compound & symmetry & case & method & remark & result \\
\hline
magnesium copper aluminum selenide (Mg$_2$CuAlSe$_4$) & #121 & Zn substitutional on Mg, substituted fraction x = 1/8 & LDA & doubtful: it includes the strain energy of another functional's geometry & substitution energy E$_{sub}$ 1.14 eV \\
GeO$_8$Sn$_6$ & #186 & neutral O vacancy (site 3 of 4), simulation box of 30 atoms & HSE06 & - & theoretical largest spacing between adjacent energy levels near the Fermi level 1.333 eV; theoretical HOMO-LUMO gap 1.333 eV \\
HfS$_2$Se$_2$Zr & #156 & - & r²SCAN+D3(BJ)-ATM & - & theoretical largest spacing between adjacent energy levels near the Fermi level 0.936 eV; theoretical HOMO-LUMO gap 0.936 eV \\
intermetallic SrCaPb & #62 & In substitutional on Pb, substituted fraction x = 1/8 & r²SCAN & - & total spin moment m$_s$ of the cell 0.935 Bohr magnetons; largest local spin magnetic moment μ$_{spin}$ 0.232 Bohr magnetons \\
calcium thallium bromide (CaTl$_2$Br$_4$) & #12 & (100) facet, 18.3 Å thick film & HSE06 & - & theoretical E$_g$^dir 4.412 eV \\
manganese tungsten nitride (MnWN$_2$) & #194 & neutral Mn vacancy, pure-element reservoirs, 32-atom supercell & r²SCAN & doubtful & defect formation energy 0.12 eV \\
radium gallium arsenide (RaGaAs) & #156 & (11$\bar{2}$0) facet, 13.1 Å thick film & GGA-PBEsol & doubtful & WF 2.97 eV \\
intermetallic La$_8$AuZn$_2$ & #12 & - & PBEsol+D3(BJ) & - & D(E) averaged from about 0.4 eV below to about 0.4 eV above E$_F$ 1.190 states/eV per atom \\
InSbS & C2/m & sheet, 2 layers & mTASK & - & E$_{vac}$ − E$_{CBM}$ 2.75 eV \\
intermetallic Co$_3$Ni & #194 & (10$\bar{1}$0) facet, 8.5 Å thick film & GGA-PBEsol & - & WF 4.94 eV \\
GeO$_4$Ti & #119 & (100) facet, 9.3 Å thick film & r²SCAN & - & E$_{vac}$ − E$_{CBM}$ 4.39 eV \\
RuCo & P3m1 & - & GGA-PBEsol & - & cell parameter a 2.617 Å; c lattice constant 20.17 Å \\